Calculated properties

Within AFQMC on cohesion (with the RPA's size correction), NaScGaZr2N5 (R3m) is found to have an AFQMC cohesive energy of 5.90 eV/atom and a ratio of the correlation contribution to the total cohesive energy of 41 %.